First-principles data

Si2AsP3O14 (P1) / hybrid DFT (HSE06) (remark: doubtful: it includes the strain energy of another functional's geometry) / ΔH_mix relative to SiP₂O₇ (P21/c) and SiAs₂O₇ (P21/c) 7.335 meV atom⁻¹